Compound & Space group & System & Functional & Remark & Result & expt. \\
\hline
Cd7S5Se2 & #119 & strained +1.12% in shear between [001] and [110] & DFT (LDA) & - & direction-averaged hole mass mh (harmonic mean) 0.200 m₀ & - \\
hexagonal diamond Si & #194 & uniaxially strained by +2.4% along [0001] & GFN1-xTB (tight binding) & - & direction-averaged hole mass mh (harmonic mean) 0.382 m₀; strain energy per atom 5.888 meV per atom; uniaxial normal stress (compression negative) 3.527 GPa & unstrained Si (phase not stated): hole mass = 0.16 m_e (lowest hole mass) \\
PbO & #36 & lattice fixed to that of SnO & rev-vdW-DF2 & - & direction-averaged hole mass mh (harmonic mean) 1.493 m₀ & - \\
Ba2SnTiO6 & P4/mmm & - & DFT-PBE & - & direction-averaged hole mass mh (harmonic mean) 1.108 m₀ & - \\
BaPbHf2O6 & Amm2 & - & DFT-PBE & doubtful & direction-averaged hole mass mh (harmonic mean) 1.619 m₀ & - \\
In6WO12 & R-3 & +1.5% biaxial strain in the (0001) plane & DFT-PBEsol & - & direction-averaged hole mass mh (harmonic mean) 6.692 m₀; strain energy per atom 4.006 meV per atom; mean in-plane stress (negative in compression) 3.559 GPa & - \\
Al2InSc3N6 & #99 & - & DFT-PBE & doubtful & direction-averaged hole mass mh (harmonic mean) 0.572 m₀ & - \\
TaYO4 & #115 & - & vdW-DF & - & direction-averaged hole mass mh (harmonic mean) 1.534 m₀ & - \\
ScGdO3 & P3m1 & - & DFT-r2SCAN & - & direction-averaged hole mass mh (harmonic mean) 0.969 m₀; largest atomic spin magnetic moment 6.742 μB & - \\
Zn2CdMgO4 & #156 & - & DFT-PBE & - & direction-averaged hole mass mh (harmonic mean) 0.517 m₀ & - \\
LiKH2S2 & #115 & at a pressure of 8 GPa & DFT-PBEsol & - & direction-averaged hole mass mh (harmonic mean) 1.681 m₀ & - \\
HfAl2SnO6 & #123 & - & DFT-r2SCAN & doubtful & direction-averaged hole mass mh (harmonic mean) 0.382 m₀ & - \\
Ga3InP3As & #8 & ε_biax = -1% in the (001) plane & DFT-PBEsol & - & direction-averaged hole mass mh (harmonic mean) 0.157 m₀; strain energy per atom 2.049 meV per atom; mean in-plane stress (negative in compression) -1.419 GPa & - \\
PSeS & #12 & - & vdW-DF-C09 & - & direction-averaged hole mass mh (harmonic mean) 0.283 m₀ & - \\
Ta3NbN4O4 & Cm & - & mBJ & doubtful & direction-averaged hole mass mh (harmonic mean) 1.391 m₀ & - \\
ZnCa2F6 & #71 & - & DFT-PBEsol & doubtful & direction-averaged hole mass mh (harmonic mean) 4.253 m₀ & - \\